Calculated properties

When Sr2CdAs2 (strontium cadmium arsenide) (space group Cmc2_1) is calculated with HSE06+D3, the net magnetization is 0.00 μB/atom.
We ran r2SCAN meta-GGA on the (130) surface of Nb2Cr2C3 (space group Cmcm) and found that its vacuum work function is 3.99 eV.